Computed values

Within HSE06 on r²SCAN geometries, SiGe (F-43m) with P on 3.7% of the Si sites (8.7×10²⁰ cm⁻³) (ordered alloy, periodic array of neutral dopants, at the undoped r2SCAN lattice, no spin-orbit coupling) (remark: not checked against measurements) is found to have a Fermi level position above the conduction band edge of the undoped host in the rigid-band approximation (RBA) at the same electron count of 0.269 eV and a rigid-band DOS at E_F of the host at the same n-type carrier concentration of 5.2e+21 per eV per cm³.
Within LAK on r²SCAN geometries, the P6₃mc phase of GaN with 1.39% of its nitrogen atoms replaced by selenium (6.1×10²⁰ cm⁻³) (periodic array of neutral dopants, at the undoped r2SCAN lattice, no spin-orbit coupling) (remark: not checked against measurements) is found to have a height of the Fermi level above the conduction band bottom of 0.921 eV.
β-Ga2O3 (C2/m) with Cl on 1.67% of the O sites (9.5×10²⁰ cm⁻³) (periodic array of neutral dopants, site beside 3 Ga (1 of them tetrahedral), at the undoped r2SCAN lattice, no spin-orbit coupling) was studied in LAK on r²SCAN geometries (remark: not checked against measurements), where its E_F relative to the CB edge (undoped host, equal number of excess electrons, jellium countercharge) equals 1.026 eV.
ZnO (P63mc) with F on 1.39% of the O sites (5.9×10²⁰ cm⁻³) (periodic array of neutral dopants, at the undoped r2SCAN lattice, no spin-orbit coupling) was studied in r2SCAN (remark: not checked against measurements), where its height of the Fermi level above the conduction band bottom equals 0.863 eV.
crystalline silicon (Fd-3m) with 9.2×10²⁰ cm⁻³ of bismuth impurities occupying 1.85% of the lattice sites (periodic array of neutral dopants, at the undoped r2SCAN lattice, no spin-orbit coupling) was studied in LAK on r²SCAN geometries (remark: not checked against measurements), where its E_F relative to the CB edge (undoped host, equal number of excess electrons, jellium countercharge) equals 0.255 eV.
Within r2SCAN, crystalline germanium (Fd-3m) with 3.4×10²⁰ cm⁻³ of arsenic impurities occupying 0.781% of the lattice sites (periodic array of neutral dopants, at the undoped r2SCAN lattice, no spin-orbit coupling, conduction band edge taken at L) (remark: not checked against measurements; the Fermi level is uncertain; the sampled k-points may miss some valleys) is found to have a height of the Fermi level above the conduction band bottom of 0.294 eV.
Within TASK on r²SCAN geometries, InGaZnO4 in the R3m structure with 2.78% H occupancy of the O positions (dopant density 1.4×10²¹ cm⁻³) (crystal with Ga and Zn in separate layers, periodic array of neutral dopants, site beside 1 Ga and 3 Zn, at the undoped r2SCAN lattice, site symmetry m, no spin-orbit coupling) (remark: not checked against measurements) is found to have an E_F relative to the CB edge (undoped host, equal number of excess electrons, jellium countercharge) of 1.262 eV.
Within r2SCAN, crystalline germanium (Fd-3m) with 3.4×10²⁰ cm⁻³ of bismuth impurities occupying 0.781% of the lattice sites (periodic array of neutral dopants, at the undoped r2SCAN lattice, no spin-orbit coupling, conduction band edge taken at L) (remark: not checked against measurements; the sampled k-points may miss some valleys) is found to have an E_F relative to the CB edge (undoped host, equal number of excess electrons, jellium countercharge) of 0.291 eV.